Computed values

1. CaCs2Cl2I2 (I4/mmm, #139), S_Cl defect, 1 in 10: HSE06 theoretical max. energy gap near E_F 3.393 eV, theoretical energy gap between occupied and unoccupied states 1.891 eV, total magnetic moment per cell 1 Bohr magnetons
2. Mo2S2SeTe, As substituting for S (site 2 of 2) in a sheet, 12.5% As: HSE06 (remark: doubtful) ionization potential 5.43 eV
3. Bi2GaHf6 (P-62m, #189): r2SCAN+SOC (remark: doubtful: it includes the strain energy of another functional's geometry) formation energy -0.32 eV/atom
4. Janus SnSSe (P3m1, #156): GLLB-SC harmonic mean of the directional hole effective masses 0.766 m0
5. TlRbS (R3m, #160), neutral H_i defect, 36-atom cell: HSE06 maximum host-atom displacement Δr_max 0.642 Å
6. Sb2SSeTe, two-dimensional (2D) nanosheet: optB86b-vdW (remark: doubtful) electron affinity χ 5.11 eV
7. Ca2AuGa (P4/mmm), (110) surface, 7.6 Å film: HISS+SOC (remark: doubtful: it includes the strain energy of another functional's geometry) surface energy γ 0.72 J/m^2
8. ZrHf5S2Se10 (P1, #1): vdW-DF-cx (remark: doubtful: it includes the strain energy of another functional's geometry) ΔH_mix relative to Zr3SSe5 (P31m) and Hf3SSe5 (P31m) -0.155 meV/atom